DFT results

[r2SCAN+rVV10] orthorhombic barium titanium telluride (Ba3TiTe5) (space group Imm2, No. 44), (110)-oriented surface: specific surface energy = 0.55 J/m2
[VASP (PBEsol with hybrid band edges)] GaP doped to 10^18.1 cm⁻³ with zinc, grown at 1000 °C in 10^−2 bar of hydrogen with the anion chemical potential a fraction 0 of the way from the anion-poor to the anion-rich limit, and subsequently annealed at 500 °C: base-10 logarithm of the hole concentration per cm³ = 17.98, base-10 logarithm of the compensating charge per cubic centimeter = 14.62, log10 concentration at the solubility limit (at./cm³) = 19.00, thermodynamic supersaturation = -0.424 eV